Calculated properties

Q: What does r2SCAN give for a freestanding 0.84-nm-thick (001)-oriented thin film of nickel silicide NiSi in Pnma, no. 62 (12 atomic layers, both faces Si-terminated and cut 0.59 Å above the next Ni layer, with 5.9 H atoms/nm² adsorbed in an ordered layer on the top face, 300 K, current along [010]) (remark: not checked against measurements)?
A: The fraction of bulk conductivity at the same constant scattering time is 0.606.